Computed values

Crystal, Symmetry, System, Method, Atomic magnetic moment of titanium [μ_B], Atomic magnetic moment of oxygen [μ_B]
cubic Co (cobalt metal), Fm-3m, "Ti_Co + O_i defect complex, 108-site cell, d_pair = 1.83 Å, 3 host neighbors in common, CN(O–Co) = 3", r2SCAN, 0.54, 0.06